Simulation summary

Crystal  Symmetry  Case  Theory  Result  observed
Cd2MgWO6  No. 14  with the lattice vectors of Ca2MgWO6  r2SCAN  onset of the high-absorption region (α ≥ 10/μm) 3.415 eV; R at 589 nm 18.02 %; refractive index n (λ = 589 nm) 2.475; extinction coefficient k at 589 nm 0.000; refractive index n (λ = 193 nm) 1.614; extinction coefficient k at 193 nm 0.791  -
ordered In0.375Ga0.5Al0.125P  No. 6  -  HSE06  onset of the high-absorption region (α ≥ 10/μm) 3.202 eV; R at 589 nm 27.68 %; refractive index n (λ = 589 nm) 3.220; extinction coefficient k at 589 nm 0.040; refractive index n (λ = 193 nm) 1.998; extinction coefficient k at 193 nm 2.967  -
InSiTe3  No. 162  sheared by +4.5% between the [11-20] and [1-100] axes  LDA  onset of the high-absorption region (α ≥ 10/μm) 1.216 eV; R at 589 nm 41.93 %; refractive index n (λ = 589 nm) 3.995; extinction coefficient k at 589 nm 1.602; refractive index n (λ = 193 nm) 0.983; extinction coefficient k at 193 nm 2.320  -
PdTeO3  No. 11  -  HSE12  onset of the high-absorption region (α ≥ 10/μm) 3.837 eV; R at 589 nm 15.44 %; refractive index n (λ = 589 nm) 2.295; extinction coefficient k at 589 nm 0.000; refractive index n (λ = 193 nm) 2.611; extinction coefficient k at 193 nm 1.571  -
SrBi2HfO6  No. 146  -  v2-sregTM  onset of the high-absorption region (α ≥ 10/μm) 3.390 eV; R at 589 nm 17.95 %; refractive index n (λ = 589 nm) 2.470; extinction coefficient k at 589 nm 0.000; refractive index n (λ = 193 nm) 1.923; extinction coefficient k at 193 nm 1.524  -
LaCu2BiO2Se2  No. 35  -  PBEsol+D3(BJ)  onset of the high-absorption region (α ≥ 10/μm) 1.652 eV; R at 589 nm 36.75 %; refractive index n (λ = 589 nm) 3.731; extinction coefficient k at 589 nm 1.102; refractive index n (λ = 193 nm) 1.796; extinction coefficient k at 193 nm 2.272  -
K2Li4SbAs  Pmm2  -  r2SCAN  onset of the high-absorption region (α ≥ 10/μm) 2.515 eV; R at 589 nm 24.42 %; refractive index n (λ = 589 nm) 2.948; refractive index n (λ = 193 nm) 0.918; extinction coefficient k at 193 nm 1.514  -
GeSnO3  No. 221  -  HSEsol  onset of the high-absorption region (α ≥ 10/μm) 3.948 eV; R at 589 nm 19.46 %; refractive index n (λ = 589 nm) 2.579; extinction coefficient k at 589 nm 0.000; refractive index n (λ = 193 nm) 1.327; extinction coefficient k at 193 nm 2.402  -
InB4N5  No. 44  -  HSE12s  onset of the high-absorption region (α ≥ 10/μm) 5.420 eV; R at 589 nm 14.48 %; refractive index n (λ = 589 nm) 2.228; extinction coefficient k at 589 nm 0.000; refractive index n (λ = 193 nm) 2.471; extinction coefficient k at 193 nm 0.579  -
akimotoite (magnesium metasilicate)  No. 148  -  TASK  onset of the high-absorption region (α ≥ 10/μm) 9.533 eV; R at 589 nm 5.426 %; refractive index n (λ = 589 nm) 1.607; extinction coefficient k at 589 nm 0.000; refractive index n (λ = 193 nm) 1.700; extinction coefficient k at 193 nm 0.000  MgSiO3 (enstatite (orthorhombic)): refractive index = 1.65 (at 589 nm, single value)
MgCdZnSe3  No. 186  at p = 1.5 GPa  HSE06  onset of the high-absorption region (α ≥ 10/μm) 3.793 eV; R at 589 nm 17.31 %; refractive index n (λ = 589 nm) 2.425; extinction coefficient k at 589 nm 0.003; refractive index n (λ = 193 nm) 2.377; extinction coefficient k at 193 nm 1.458  -
Ra2SH2  No. 139  -  r2SCAN  onset of the high-absorption region (α ≥ 10/μm) 3.740 eV; R at 589 nm 14.89 %; refractive index n (λ = 589 nm) 2.257; extinction coefficient k at 589 nm 0.000; refractive index n (λ = 193 nm) 2.006; extinction coefficient k at 193 nm 1.461  -
β-mercury sulfide  -  under uniaxial strain of +3.6% in the [110] direction  HLE16  onset of the high-absorption region (α ≥ 10/μm) 2.010 eV; R at 589 nm 22.95 %; refractive index n (λ = 589 nm) 2.731; extinction coefficient k at 589 nm 0.507; refractive index n (λ = 193 nm) 1.544; extinction coefficient k at 193 nm 0.045  unstrained HgS (F-43m): refractive index = 3.37 (at 589 nm, cation coordination 4, mean if anisotropic)
CaTiAs2O8  No. 147  -  HSE06  onset of the high-absorption region (α ≥ 10/μm) 4.761 eV; R at 589 nm 10.76 %; refractive index n (λ = 589 nm) 1.976; extinction coefficient k at 589 nm 0.000; refractive index n (λ = 193 nm) 1.945; extinction coefficient k at 193 nm 0.750  -
LaScOS2  No. 129  with the lattice vectors of LaScOSe2  r2SCAN  onset of the high-absorption region (α ≥ 10/μm) 2.795 eV; R at 589 nm 22.70 %; refractive index n (λ = 589 nm) 2.819; extinction coefficient k at 589 nm 0.031; refractive index n (λ = 193 nm) 1.848; extinction coefficient k at 193 nm 1.436  -
2H-YCuO2  -  (0001) in-plane biaxial strain of -4.5%  MN15-L  onset of the high-absorption region (α ≥ 10/μm) 3.042 eV; R at 589 nm 16.59 %; refractive index n (λ = 589 nm) 2.375; extinction coefficient k at 589 nm 0.000; refractive index n (λ = 193 nm) 2.110; extinction coefficient k at 193 nm 0.459  -
sodium hydrogen selenide  No. 129  -  M06-HF  onset of the high-absorption region (α ≥ 10/μm) 8.281 eV; R at 589 nm 5.369 %; refractive index n (λ = 589 nm) 1.603; extinction coefficient k at 589 nm 0.000; refractive index n (λ = 193 nm) 1.768; extinction coefficient k at 193 nm 0.000  -
Ca2Si3O8  No. 12  (001) in-plane biaxial strain of -0.5%  HSE06  onset of the high-absorption region (α ≥ 10/μm) 8.093 eV; R at 589 nm 6.677 %; refractive index n (λ = 589 nm) 1.697; extinction coefficient k at 589 nm 0.000; refractive index n (λ = 193 nm) 1.861; extinction coefficient k at 193 nm 0.000  -
thortveitite-type indium disilicate  -  at p = 10 GPa  evGW0@r2SCAN  onset of the high-absorption region (α ≥ 10/μm) 7.553 eV; R at 589 nm 6.175 %; refractive index n (λ = 589 nm) 1.661; extinction coefficient k at 589 nm 0.000; refractive index n (λ = 193 nm) 1.855; extinction coefficient k at 193 nm 0.026  -
Zn5STe4  I-4  -  r2SCAN  onset of the high-absorption region (α ≥ 10/μm) 2.941 eV; R at 589 nm 26.65 %; refractive index n (λ = 589 nm) 3.124; extinction coefficient k at 589 nm 0.174; refractive index n (λ = 193 nm) 1.932; extinction coefficient k at 193 nm 2.385  -
Sr3ZnO4  No. 38  with the lattice vectors of Ba3ZnO4  GW (G₀W₀@r2SCAN)  onset of the high-absorption region (α ≥ 10/μm) 3.947 eV; R at 589 nm 8.514 %; refractive index n (λ = 589 nm) 1.824; extinction coefficient k at 589 nm 0.000; refractive index n (λ = 193 nm) 2.084; extinction coefficient k at 193 nm 0.563  -
SeOCl2  No. 11  -  HSE06+D3(BJ)  onset of the high-absorption region (α ≥ 10/μm) 4.531 eV; R at 589 nm 11.10 %; refractive index n (λ = 589 nm) 2.000; extinction coefficient k at 589 nm 0.000; refractive index n (λ = 193 nm) 1.492; extinction coefficient k at 193 nm 1.094  -
YScAl2N4  I-4m2  -  PBEsol  onset of the high-absorption region (α ≥ 10/μm) 2.608 eV; R at 589 nm 27.68 %; refractive index n (λ = 589 nm) 3.194; extinction coefficient k at 589 nm 0.278; refractive index n (λ = 193 nm) 2.840; extinction coefficient k at 193 nm 1.909  -
InGaB2As4  Cm  at 10 GPa  HSE06  onset of the high-absorption region (α ≥ 10/μm) 2.913 eV; R at 589 nm 31.22 %; refractive index n (λ = 589 nm) 3.528; extinction coefficient k at 589 nm 0.124; refractive index n (λ = 193 nm) 2.332; extinction coefficient k at 193 nm 3.066  -